DFT results

HISS run on AuGaS₂(010) (space group Cc), 8.4 Å slab finished: computed band-gap energy = 3.1 eV
r²SCAN+rVV10 run on NiZrGeAs(100) (space group P4/nmm), 3.7 Å slab finished: computed band-gap energy = 0.0 eV